Simulation summary

Within r2SCAN, Cu<sub>3</sub>Ni<sub>2</sub>VO<sub>6</sub> (space group C2/m) is found to have a shear modulus G of 50 GPa and a Young's modulus of 135 GPa.
Within r2SCAN+rVV10, HgCd2Te3 (space group Cmc21) is found to have a shear modulus G of 13 GPa and a Young's modulus of 35 GPa.
Within r2SCAN+U, LaMoO<sub>3</sub> (space group R-3) is found to have a shear modulus G of 36 GPa and a Young's modulus of 99 GPa.
Within r2SCAN, sodium metaantimonite (space group C2/c) is found to have a shear modulus G of 22 GPa and a Young's modulus of 55 GPa.